First-principles data

Cd2Hg8Se3STe6 (space group Pm, #6) was studied in PET-MAD-S 1.6 (machine-learned potential), where its atomic volume equals 32.7 Å³ per atom.